Simulation summary

Q: What does r²SCAN molecular dynamics give for the recoil ejection of F from the surface of hydrogen-terminated silicon (111) surface (one H per topmost atom) after replacing 5.2 hydrogen atoms per square nanometer with fluorine (outermost F atom with 1 F-Si bond to the surface, 6.702 eV recoil along the outward surface normal, 1.15 nm² cell, 0 K, single trajectory)?
A: The greatest force pulling the F back is 4.15 eV/Å, the rise of the F at the greatest force is 0.45 Å, the angle of its flight from the normal (as the F comes clear) is 0 degrees, the kinetic energy of its lateral motion (as the F comes clear) is 0.00 eV, the kinetic energy of the slab (as the F comes clear) is 0.24 eV and the largest displacement in the slab (as the F comes clear) is 0.47 Å.